DFT results

We ran DFT (r2SCAN) on Na2ZrOsO6 (space group Fm-3m) and found that its unscreened Drude ħω_p is 2.21 eV, its lowest plasmon energy ħω_pl is 0.79 eV, its photon-energy span of the clear window above the plasmon is 0.00 eV, its percentage of solar radiation absorbed by an opaque slab is 64 %, its visible light transmittance of a 10 nm film is 86 % and its interband ε$_{2}$ averaged over 800–2500 nm is 8.2.